{"compound": "rhombohedral AgTaCl₆", "space_group": "#148", "system": "external pressure of 0.5 GPa", "method": "LAK", "cell volume per atom [Å³ per atom]": 24.8}
{"compound": "trigonal B₂NP", "space_group": "#156", "system": "biaxial ε_∥ = +3%, (101̄0) plane", "method": "GFN1-xTB (tight binding)", "lowest q = 0 optical phonon frequency ν_opt (minus sign if imaginary) [1/cm]": 273.1}
{"compound": "CsCdYF6", "space_group": "P312", "method": "PBEsol", "remark": "doubtful", "hole effective mass m_h* harmonically averaged over directions [m₀]": 6.107}
{"compound": "NiCuTe", "space_group": "F-43m", "method": "LDA", "elastic tensor component C44 [GPa]": 26.74, "Poisson's ratio (Hill)": 0.416, "longitudinal acoustic velocity (polycrystalline average) [km s⁻¹]": 4.254, "polycrystalline transverse sound velocity [km s⁻¹]": 1.616, "θ_D from elastic constants [K]": 216.8}
{"compound": "triclinic MgBeCu₂F₈", "space_group": "#2", "method": "HSE06", "D_calc [g/cm3]": 4.123, "lattice parameter a [Å]": 4.600, "average distance between Mg and its 6 nearest neighbours [Å]": 1.996, "average distance between Be and its 6 nearest neighbours [Å]": 1.829}
{"compound": "SiGe", "space_group": "R-3m", "system": "+1.5% biaxial strain in the (0001) plane, other dimensions held", "method": "PBEsol", "strain energy [meV per atom]": 6.017, "average in-plane stress (tensile positive) [GPa]": 2.918}
{"compound": "trigonal CoNiCuSn₂", "space_group": "#156", "system": "at the lattice parameters of CoNiCuAl₂", "method": "r2SCAN", "lowest q = 0 optical phonon frequency ν_opt (minus sign if imaginary) [1/cm]": 137.0}
{"compound": "triclinic AgBi₃Se₆", "space_group": "#2", "method": "PBEsol+D3(BJ)", "remark": "doubtful: it relaxed to a cell whose proportions differ from the given one's by over 8%", "cell volume per atom [Å³ per atom]": 24.7}
{"compound": "Sn2TiS3Se3", "space_group": "P3m1", "system": "at 0.5 GPa", "method": "LDA", "cell volume per atom [Å³ per atom]": 21.4}
{"compound": "cubic NaBaBi", "space_group": "#216", "method": "HSE06", "theoretical band gap [eV]": 1.24}
{"compound": "YCuOTe", "space_group": "P4/nmm", "method": "PBEsol", "G_Hill [GPa]": 34.17, "VRH-averaged elastic modulus E [GPa]": 90.24, "elastic tensor component C11 [GPa]": 171.4, "elastic tensor component C12 [GPa]": 49.01, "elastic tensor component C13 [GPa]": 55.79}
{"compound": "CsRbK4Te2H2", "space_group": "I4/mmm", "system": "-4.5% uniaxial strain along [110]", "method": "AM05", "theoretical band gap [eV]": 2.25}
{"compound": "tetragonal LaZnAl₃", "space_group": "#119", "system": "at the lattice parameters of LaZnGa₃", "method": "r2SCAN", "DOS within ~0.2 eV of E_F [states/eV per atom]": 0.257, "Drude plasma energy ħω_p averaged over directions [eV]": 3.632, "ab-plane unscreened plasma frequency [eV]": 3.910, "c-axis Drude plasma frequency [eV]": 3.000, "(ρλ)_avg over directions [10⁻¹⁶ Ω m²]": 25.34, "resistivity–mean free path product in the basal plane [10⁻¹⁶ Ω m²]": 22.88}
{"compound": "monoclinic CsK₂TlCl₄", "space_group": "#10", "system": "biaxial ε_∥ = +1.6%, (001) plane", "method": "LDA", "cell volume per atom [Å³ per atom]": 31.2}
{"compound": "orthorhombic BaPdPt₂O₆", "space_group": "#65", "method": "r2SCAN", "D_calc [g/cm3]": 9.395, "⟨d_NN⟩ [Å]": 2.083, "lattice parameter a [Å]": 7.457, "lattice parameter b [Å]": 10.68, "unit-cell edge length c [Å]": 3.240, "mean bond length between the Ba site and its 8 nearest neighbours [Å]": 2.613}
{"compound": "HfZrTi2Ni4Ge4", "space_group": "Pm", "system": "+1.12% shear strain between [010] and [001]", "method": "r2SCAN+rVV10", "strain energy [meV per atom]": 0.572, "shear stress τ [GPa]": 1.051}
{"compound": "monoclinic Mg₃ZnO₄", "space_group": "#12", "system": "+1.5% (100) biaxial strain, out-of-plane dimension fixed", "method": "r2SCAN", "theoretical minimum direct band gap [eV]": 4.322}
{"compound": "YLuNb2O8", "space_group": "I-4", "method": "TASK", "effective mass of electrons [m₀]": 2.42}
{"compound": "orthorhombic Mg₃SeO₂", "space_group": "#36", "method": "PBEsol", "bulk modulus B_0 [GPa]": 91}
{"compound": "Ba2SeH2", "space_group": "I4/mmm", "method": "MACE-MPA-0 (machine-learned potential)", "lowest q = 0 optical phonon frequency ν_opt (minus sign if imaginary) [1/cm]": 59.69}
{"compound": "KNa2BiBr6", "space_group": "R3", "system": "-0.8% biaxial strain in the (0001) plane", "method": "PBEsol", "theoretical band gap [eV]": 3.61}
{"compound": "hexagonal GeSiC₂", "space_group": "#187", "method": "PET-OMAD-S+D3(BJ) (machine-learned potential)", "cell volume per atom [Å³ per atom]": 14.1}
{"compound": "orthorhombic GeSiO₄", "space_group": "#65", "system": "biaxial ε_∥ = -2%, (001) plane", "method": "HSEsol", "theoretical minimum direct band gap [eV]": 5.514}
{"compound": "orthorhombic BaSrPt₂Ge₆", "space_group": "#38", "method": "PBEsol", "lowest q = 0 optical phonon frequency ν_opt (minus sign if imaginary) [1/cm]": 81.58}